At the PBEsol level, PbLi6Sc (R-3m, no. 166) shows a N(E) within ~0.2 eV of EF of 0.775 states/eV per atom. At the LDA level, LiLaVAs2 (Pmmm, no. 47) (under biaxial strain of +3.6% in the (100) plane) shows a N(E) within ~0.2 eV of EF of 0.695 states/eV per atom, an electron spin polarization in an energy window around EF of 30.67 %, a largest single-site spin moment (m_max) of 1.516 μB and a ⟨σ∥⟩ (tension positive) of 3.510 GPa. At the r2SCAN level, fcc Ag shows a N(E) within ~0.2 eV of EF of 0.258 states/eV per atom and an average vF of 14.69 10⁵ m/s. According to rev-vdW-DF2, InPbSe (R-3m, no. 166) (with the lattice vectors of InPbTe) has a N(E) within ~0.2 eV of EF of 0.276 states/eV per atom.